We ran PET-OMat-S (machine-learned potential) on Co8InGaAl6 (Fmmm) and found that its VRH shear modulus G is 80.70 GPa, its Hill-averaged Young's modulus is 208.7 GPa, its maximum phonon frequency at Γ (simulation cell) is 369.4 cm^-1, its ΔH_mix relative to Co₄GaAl₃ (Pmmm) and Co₄InAl₃ (Pmmm) is 8.073 meV atom⁻¹, its Poisson's ratio (Hill) is 0.293 and its longitudinal sound speed in the polycrystalline material is 6.275 km/s. We ran DFT-r2SCAN on substitutional bismuth on the sulfur site (Bi_S) in a sheet of SnSSe (1 out of 12) (remark: doubtful) and found that its electron affinity is 5.60 eV. When substitutional gold on the copper site (Au_Cu) in W-Co-Pt-Cu compound W₂CoPt₄Cu (Pmmm) (1 out of 4) is calculated with AM05, the DOS within ~0.4 eV of EF is 1.232 states/eV per atom, the total spin moment ms of the cell is 0.012 Bohr magnetons and the maximum local spin moment is 1.294 Bohr magnetons. We ran DFT-PBEsol on the (101) surface of Zr3Fe2Cu (P4/mmm) (8.9 Å film) and found that its work function is 3.80 eV. When Zr₅TiN₆ (zirconium titanium nitride) (P-6) is calculated with MS0, the E_form is -1.49 eV/atom. When Fe substituting for Pd in Ta2PdS6 (C2/m) (1 in 5) is calculated with rVV10, the ΔE_sub is 0.47 eV. When substitutional nickel on the aluminum site (Ni_Al) (14-fold site) in Lu-Mn-Al compound LuMn₄Al₈ (C2/m) (1 out of 16) is calculated with DFT-HSE06, the ΔE_sub is 0.84 eV. When the Ag-Au-Cu compound AgAu₅Cu (Imm2) is calculated with DFT-HSE06, the V/N is 16.9 A^3/atom. We ran DFT (LDA) on a (010) slab of BiAsS₃ (Pnma) (t_film = 5.7 Å) and found that its surface energy per unit area is 0.61 J m-2. When a neutral vacant ytterbium site (Va_Yb) in YbNi₂Si₂ (ytterbium nickel silicide) (I4/mmm) (25-site supercell) is calculated with BEEF-vdW, the DOS within ~0.4 eV of EF is 0.611 states/eV per atom. We ran DFT-r2SCAN on neutral interstitial strontium (Srᵢ) in Sr₂IrPt₃Ge₄ (strontium iridium platinum germanide) (P-4m2) (30-site supercell) and found that its largest atomic shift in the host crystal is 1.151 Å. We ran DFT-PBEsol on a (001) slab of GdPd₂Si (gadolinium palladium silicide) (Pnma) (t_film = 8.3 Å) and found that its DOS within ~0.2 eV of EF is 0.753 states/eV per atom, its DOS spin polarization near EF is -33.73 % and its maximum local spin moment is 7.002 Bohr magnetons.